DFT results

substitutional Ga on the Si site near the interface of SiO₂ on the polar faces of Al₀.₂₅Ga₀.₇₅N, 2.3 Å into the amorphous SiO2 from interface 1, the metal face, (0001), of Al0.25Ga0.75N against SiO2, at a site bonded to 4 O by HSE06 (remark: one site in one model; a metastable level; includes a wider rearrangement of the stack; this method missed its lab check; includes rebonding) → E_T,vert(0→-1) − E_V(Al₀.₂₅Ga₀.₇₅N) 2.87 eV, relaxation energy after the vertical transition from charge 0 to -1 2.63 eV, ΔQ (0/-1) 18.5 amu^½ Å